First-principles data

compound; case; theory; remark; minimum energy thermochemically required for the reaction at 0 K [eV]
the gas-phase dissociative electron attachment e⁻ + FeBr → Fe + Br⁻; -; CCSD(T)//ωB97X-D3(BJ); "not checked against measurements; a ground state's spin is unsure"; -0.43
gas-phase dissociative attachment (e + BCl(NH3) → NH3 + BCl⁻); -; ωB97M-V//ωB97X-D3(BJ); not checked against measurements; 0.34
the gas-phase dissociative ionization e⁻ + FeH(CO)3 → Fe(CO)3⁺ + H + 2 e⁻; -; B2GP-PLYP-D3(BJ)//ωB97X-D3(BJ); not checked against measurements; 10.06
electron-attachment-induced fragmentation of vapor-phase CF3COOH into CF3CO2⁻ and neutral H; parent molecule: trifluoroacetic acid; r2SCAN-D4//ωB97X-D3(BJ); not checked against measurements; 0.33